First-principles data

formula; space group; functional; mean Ba Bader volume [Å^3]; mean Mg Bader volume [Å^3]; mean Zn Bader volume [Å^3]; mean Ga Bader volume [Å^3]
Ba₂Mg₆ZnGa; R3̄m, rhombohedral; DFT-r2SCAN; 34.7; 14.9; 61.4; 66.6